{"formula": "Fe3 P1 W2", "sg": "P6₃/mmc", "xc": "GAM", "remark": "doubtful: it includes the strain energy of another functional's geometry", "formation enthalpy [eV/atom]": -0.17}
{"formula": "Al1 Ga1 N3 Sc1", "sg": "P3m1", "xc": "PBEsol", "formation enthalpy [eV/atom]": -1.17}
{"formula": "Hf1 Mn4 Sc5", "sg": "P4/mmm", "xc": "vdW-DF-cx", "remark": "doubtful: it includes the strain energy of another functional's geometry", "formation enthalpy [eV/atom]": 0.23}
{"formula": "Hg1 K1 Rb1 Sb1", "sg": "P3̄m1", "xc": "PET-OMAD-S (machine-learned potential)", "formation enthalpy [eV/atom]": -0.32}
{"formula": "Fe2 Ge8 Ir1 Ni1", "sg": "Immm", "xc": "r2SCAN", "formation enthalpy [eV/atom]": 0.06}
{"formula": "C4 Si1 Ta2 Ti1", "sg": "P3m1", "xc": "PBEsol", "formation enthalpy [eV/atom]": -0.03}
{"formula": "Mo2 S8 Zr1", "sg": "P3̄m1", "xc": "r2SCAN", "remark": "doubtful: it includes the strain energy of another functional's geometry", "formation enthalpy [eV/atom]": -0.62}
{"formula": "Al4 Mo1 Ni1 Ru2", "sg": "P4mm", "xc": "AM05", "remark": "doubtful: it includes the strain energy of another functional's geometry", "formation enthalpy [eV/atom]": -0.49}
{"formula": "Fe1 Mn1", "sg": "P4/mmm", "xc": "TM", "remark": "doubtful", "formation enthalpy [eV/atom]": 0.15}
{"formula": "CSe2", "sg": "P42/mnm", "case": "started as P41212", "xc": "SevenNet-0 (machine-learned potential)", "remark": "doubtful: it includes the strain energy of another functional's geometry", "formation enthalpy [eV/atom]": 0.67}
{"formula": "Al4 Fe1 Ir2", "sg": "I4/mmm", "xc": "WC", "remark": "doubtful: it includes the strain energy of another functional's geometry", "formation enthalpy [eV/atom]": -0.62}
{"formula": "ordered PbS₀.₂Se₀.₈", "sg": "C2/m", "xc": "r2SCAN", "formation enthalpy [eV/atom]": -0.68}